First-principles data

Cs2NaBiBr6 (Fm-3m) | r²SCAN+rVV10 | shear modulus: 11 GPa | E: 28 GPa
Tb3Ir3Ga8 (Immm) | DFT-r2SCAN | cell volume per atom: 17.9 Å³ per atom
cubic K2LiAlF6 (Fm-3m) | a fit to the RPA's screening (on r²SCAN's bands) | screening parameter μ: 1.54 Å⁻¹
Cu11Mn13O32 (R32) | r²SCAN+U | magnetization M: 0.50 Bohr magnetons per atom
SrLaZnRuO6 (P21), temperature: 300 | DFT-HSE06 | Γ_4ph/Γ_total of heat-carrying modes (300 K, BTE, HSE06): 6.0 % | HSE06 BTE mean free path Λ_50 at 50% thermal conductivity accumulation at room temperature: 33.6 nm
kesterite Ag2FeSnS4 | DFT-r2SCAN | ρ: 4.69 g/cm³ | energy relative to competing phases: 14 meV atom⁻¹ | cohesion energy: 3.58 eV per atom [experiment: Ag2FeSnS4 (hocartite, tetragonal, I-42m): density = 4.77 g/cm³]
Mo2TeSe3 (P3m1) | rev-vdW-DF2 | cell volume per atom: 21.6 Å³ per atom
LiBeBO3 (P-1) | PBE0, of the electrons alone, at long wavelengths | birefringence: 0.081 | index of refraction: 1.600
MgP4 (P21/c) | Boltzmann equation in the hybrid HSE06 | coherence (tunnelling) conductivity normalised to total κ_L at room temperature (HSE06 + BTE): 2.29 % | ratio of maximum to minimum directional lattice thermal conductivity at room temperature from the Boltzmann transport equation with HSE06: 1.53 | lattice thermal conductivity along the least conductive direction at room temperature (BTE, HSE06): 6.05 W/m-K | mean frequency-normalised phonon linewidth at room temperature from HSE06 Boltzmann transport: 1.05 % | mean phonon thermal conductivity at room temperature from Boltzmann transport with the HSE06 hybrid functional: 7.74 W/m-K | average lattice thermal conductivity at room temperature for a grain size of 20 nm (HSE06): 3 W/m-K
CaCu2Au4 (I4/mmm) | the Boltzmann equation for a metal (on r²SCAN's electron-phonon coupling, with PBEsol's spin-orbit correction) | r2SCAN electron mean free path at room temperature, including any spin-orbit correction: 11.0 nm | intrinsic (phonon-limited) resistivity ρ_e-ph at room temperature (r²SCAN plus SOC correction, if any): 13.16 μΩ-cm | r2SCAN resistivity of a square wire of width 8 nm at room temperature, including any spin-orbit correction: 28.2 μΩ-cm | τ_Drude(300 K): 12.2 fs | ratio of worst-direction to best-direction resistivity in r2SCAN, after any SOC correction: 1.21 | minimum over directions of the phonon-limited resistivity ρ at room temperature (r2SCAN, with SOC correction if any): 12.40 μΩ-cm
TiNb3S6 (P6_322) | r²SCAN, for the best-conducting or the mean polarisation | photon energy at which the interband ε_2 reaches 1 for the best-conducting or the mean polarization: 0.35 eV
Ti3B4 (Immm) | r²SCAN, from the Fermi surface | ⟨ħω_p⟩: 4.04 eV